Calculated properties

compound  case  theory  remark  photon energy at which the O K-edge absorption cross section first reaches 0.25 Mb [eV]  centroid energy of the O K-edge absorption spectrum between 528 and 548 eV [eV]  E$_{peak}$ (O K-edge XAS, peak 1 of 5) [eV]  O K-edge photoabsorption peak location (no. 2 of 5) [eV]  energy of the 3rd of 5 peaks in the O K-edge XAS spectrum [eV]  X-ray absorption peak energy E$_p$ (O K edge, 4th of 5 peaks) [eV]
reduced-density amorphous InGaZnO$_4$ (ρ = 4.75 g cm⁻³)  O atom (neighbours Zn at 1.82 Å (which has 3 O), In at 2.10 Å (5 O), In at 2.23 Å (5 O); 3.91 Å from the defect) at an O vacancy (charge 0; the missing O was bonded to 3 In and 1 Ga; nearest metals In at 2.0 Å, Ga at 2.0 Å, In at 2.2 Å, In at 2.5 Å and Zn at 3.5 Å), 1 eV broadening, energies calibrated against the measured ZnO peak  r2SCAN with half a core hole  such values missed their lab check; a learned potential made the glass  530.39  538.60  533.3  536.5  538.3  542.4